Compound; Symmetry; Theory; E_form [eV/atom]; observed
LuSeF; No. 63; PBE; -2.76; -
P₃N₃Cl₆; No. 155; r2SCAN+D4; -0.72; P4N4Cl8 (phase not stated): formation enthalpy = -259.2 kcal/mol (relative to white phosphorus)
intermetallic TaPt₂Cu; No. 139; PBE; -0.57; -
GdFeCo2B2; Cmmm; r²SCAN; -0.30; -
Ta7Ga; Pm-3; PBEsol; -0.08; -
actinium cobalt iron oxide (Ac₂CoFeO₆); No. 12; r2SCAN+U; -2.71; -
lithium thorium silver silicide (Li₃Th₂AgSi₄); No. 21; r²SCAN; -0.50; -
lithium calcium platinum nitride (LiCa₂PtN₂); No. 47; PBEsol; -0.74; -
SrPbAlNbO6; F-43m; r²SCAN; -2.83; -
nickel indium germanide (Ni₃In₂Ge); No. 187; r²SCAN; -0.24; -
LiNdTi2O6; R3; r²SCAN; -3.28; -
intermetallic In₂Pb₄Sn; No. 166; r2SCAN+rVV10; 0.04; -
calcium yttrium nickel hydride (CaYNiH₅); No. 107; r²SCAN; -0.59; -
thallium lead sulfide (Tl₂PbS₂); No. 164; optB86b-vdW; -0.45; -
Ni₂GeP₅; No. 12; r²SCAN; -0.28; -
Bi₂Po; No. 164; r²SCAN; -0.09; -
yttrium actinium cobalt oxide (YAc₂CoO₆); No. 148; r2SCAN+U; -3.15; -
calcium thorium nitride (CaThN₂); No. 141; HSE06; -1.47; -
actinium copper antimonide (AcCuSb₂); No. 139; r2SCAN+rVV10; -0.80; -
Ra2CaCl6; P-62m; r2SCAN+rVV10; -2.89; -
AlB2-type TiB2; P6/mmm; PBE; -1.07; formation enthalpy = -323.8 kJ/mol (298 K)
intermetallic BaIn₃; No. 221; PBE; -0.28; -
GeB₅O₇F₃; No. 9; r²SCAN; -2.52; -
SnGeO₃; No. 148; r²SCAN; -1.67; -
strontium tin arsenide (SrSn₂As₂); No. 166; vdW-DF-cx; -0.58; -
Ca2PdTiO6; R3; r²SCAN; -2.49; -
HTeO₂F; No. 19; r2SCAN+D4; -1.38; -
AuPbBi; P4/nmm; r²SCAN; -0.03; -
intermetallic Li₂Ca₂MgTl₅; No. 127; r²SCAN; -0.28; -
KTa3Te6; C2/m; optB86b-vdW; -0.46; -
ScSiTe; No. 164; r²SCAN; -0.76; -
intermetallic Ti₂CrFe; No. 225; r²SCAN; -0.04; -